Simulation summary

Formula & Symmetry & Case & Method & Remark & Result \\
\hline
3C-SiC & F-43m & Ba on C's site, charge +4 & DFT (PBEsol) & from a small supercell, whose images affect the defect strongly & onsite force constant Φ$_{ii}$ of the barium atom along any direction 8.9 eV/Å² \\
corundum (Al$_2$O$_3$) & - & Ba incorporated on the Al sublattice, charge -1, Ba relaxed off the site & DFT (r2SCAN) & - & minimum principal value of the onsite force-constant tensor Φ$_{ii}$ of the barium atom 15.6 eV/Å²; middle eigenvalue of the on-site force-constant matrix of Ba 33.4 eV/Å²; Ba self-force constant along the stiffest principal axis 33.4 eV/Å² \\
AlN & - & Ba incorporated on the Al sublattice, charge -1 & DFT (PBEsol) & from a small supercell, whose images affect the defect strongly & minimum principal value of the onsite force-constant tensor Φ$_{ii}$ of the barium atom 15.3 eV/Å²; middle eigenvalue of the on-site force-constant matrix of Ba 15.3 eV/Å²; Ba self-force constant along the stiffest principal axis 17.1 eV/Å² \\